{"compound": "Li(NH3)BH4 (monoammine lithium borohydride)", "space_group": "Pnma", "method": "r²SCAN+rVV10", "electrons per atom (filled shells, B 2p)": 2.9, "band centre from the valence band top (filled shells, B 2p) [eV]": -0.96, "electrons per atom (filled shells, N 2p)": 4.4, "band centre from the valence band top (filled shells, N 2p) [eV]": -3.21, "electrons per atom (filled shells, H 1s)": 0.8, "band centre from the valence band top (filled shells, H 1s) [eV]": -2.89}
{"compound": "Os2O5", "space_group": "C2/c", "method": "DFT-r2SCAN", "electrons per atom (filled shells, Os 5d)": 5.4, "band centre from the valence band top (filled shells, Os 5d) [eV]": -4.73, "electrons per atom (filled shells, O 2p)": 4.8, "band centre from the valence band top (filled shells, O 2p) [eV]": -5.20}
{"compound": "Y2TiInN", "space_group": "P4/mmm", "method": "DFT-r2SCAN", "electrons per atom (filled shells, In 5p)": 2.6, "band centre from the Fermi level (filled shells, In 5p) [eV]": -1.85, "electrons per atom (filled shells, N 2p)": 4.2, "band centre from the Fermi level (filled shells, N 2p) [eV]": -4.25}
{"compound": "Ag2HgGeTe4", "space_group": "I-4", "method": "r²SCAN+rVV10", "electrons per atom (filled shells, Ag 4d)": 9.9, "band centre from the valence band top (filled shells, Ag 4d) [eV]": -4.08, "electrons per atom (filled shells, Hg 5d)": 10, "band centre from the valence band top (filled shells, Hg 5d) [eV]": -7.15, "electrons per atom (filled shells, Ge 4s)": 1.4, "band centre from the valence band top (filled shells, Ge 4s) [eV]": -9.68}